crystal  system  method  remark  result
amorphous InGaZnO4 surface with an OH density of 6.9 nm⁻²  RuO4 adsorbed, 1.16 nm² periodic slab model  transition-state theory on rev-vdW-DF2//r²SCAN+rVV10  not checked against measurements; one patch of a glass that a learned potential made; the slab has a lower form  Arrhenius activation energy of molecular desorption at 250 °C 0.53 eV; log10 of the rate constant for non-dissociative desorption in s⁻¹ at 150 °C 10.5; log10 of the rate constant for non-dissociative desorption in s⁻¹ at 250 °C 11.8; log10 of the rate constant for non-dissociative desorption in s⁻¹ at 350 °C 12.6; log10 of the rate constant for non-dissociative desorption in s⁻¹ at 450 °C 13.1
clean TiN(100) surface  reaction [C4H11Si]* + Ru(tmm)(CO)3 → [C4H11Si]Ru(tmm)(CO)2* + CO (Ru(tmm)(CO)3 = tricarbonyl(trimethylenemethane)ruthenium) at a full inhibitor layer of butylsilane (bound by SiH3(nBu) → SiC4H11* + ½ H2; 5.6 per nm²), A = 1.78 nm², P = 10 Pa  transition-state theory on optB88-vdW//r²SCAN+rVV10  not checked against measurements; from a constrained structure, not a true saddle; its electronic state is in doubt; other bonds change too; with estimated vibrations  lg(k/s⁻¹) for the reaction starting from the adsorbed state, 250 °C -54.1
pristine Cu(111)  reaction Hf(OiPr)4 → Hf(OiPr)3* + OiPr* (Hf(OiPr)4 = tetraisopropoxohafnium) at a full inhibitor layer of acetic acid (bound by AcOH → C2H3O2* + ½ H2; 6.7 per nm²), less one molecule per cell,, 1.48 nm² periodic slab model  r²SCAN+rVV10  not checked against measurements; the inhibitors move aside, over an unknown barrier  ΔE_TS (vs. separated reactants) 0.08 eV; activation energy E_a referenced to the adsorbed state 0.99 eV; ΔE_TS, inhibited minus uninhibited surface, each at its best site 1.52 eV; reaction energy to the adsorbed products, relative to the separated reactants -0.15 eV
pristine Ru(0001)  reaction C8H17S* → C8H17* + S* at a full inhibitor layer of 1-octanethiol (bound by OctSH → C8H17S* + ½ H2; 5.7 per nm²), 1.57 nm² periodic slab model  RPBE//r²SCAN+rVV10  r2SCAN+rVV10 missed its lab check on layers' densities and losses; the products may lie far above their lowest places  ΔE_rxn to the adsorbed products 0.68 eV
pristine Co(0001)  dicarbonyl(cyclopentadienyl)cobalt adsorbed on a full inhibitor layer of acetylacetone (enol) (bound by Hacac → C5H7O2* + ½ H2; 2.7 per nm²), less one molecule per cell,, 1.47 nm² periodic slab model  r²SCAN+rVV10  not checked against measurements  energy change on adsorption of the intact molecule (negative if bound) -2.28 eV
amorphous HfO2 surface with an OH density of 6.7 nm⁻²  reaction O-H* + HfCpCl3 → O-HfCl3* + CpH (HfCpCl3 = trichloro(cyclopentadienyl)hafnium) at a full inhibitor layer of aniline (bound by aniline + OH* → C6H6N* + H2O; 4.2 per nm²), less one molecule per cell,, 1.19 nm² periodic slab model  ωB97M-V//r²SCAN+rVV10  not checked against measurements; one patch of a glass that a learned potential made  ΔE_TS (vs. separated reactants) 0.59 eV; activation energy E_a referenced to the adsorbed state 1.54 eV; ΔE_TS, inhibited minus uninhibited surface, each at its best site 1.72 eV; reaction energy to the adsorbed products, relative to the separated reactants -0.13 eV; ΔE_rxn (separated reactants → separated products) 0.48 eV
methylated amorphous SiO2 as a model for SiOCH, with 2.8 Si–CH3 nm⁻² and 1.4 OH nm⁻²  reaction PhPO3H2 → C6H6O3P* + H* (by O-H scission, opening one of the surface's Si-O bonds; PhPO3H2 = phenylphosphonic acid), A = 1.45 nm², P = 10 Pa  transition-state theory on r²SCAN+rVV10  this method missed its lab check on sticking probabilities; a lower path may exist; one patch of a glass that a learned potential made; the slab may have a lower form; with estimated vibrations  log10 of the prefactor of the reaction from the adsorbed state in s⁻¹ at 250 °C 12.4; lg(k/s⁻¹) for the reaction starting from the adsorbed state, 250 °C -4.4
O-precovered Mo(110) (θ = 0.5 ML, threefold hollows, 2×1 structure)  reaction Hf(NMe2)4 → C8H23HfN4* + H* (by C-H scission, on the surface's metal atoms; Hf(NMe2)4 = tetrakis(dimethylamido)hafnium) at a full inhibitor layer of aniline (bound by aniline → C6H6N* + ½ H2; 3.9 per nm²), A = 1.82 nm², P = 10 Pa  transition-state theory on optB88-vdW//r²SCAN+rVV10  not checked against measurements; a product has no bond to the surface, and might desorb; the inhibitors move aside, over an unknown barrier; with estimated vibrations  log10 k_r (reverse reaction, k_r in s⁻¹) at 250 °C 8.1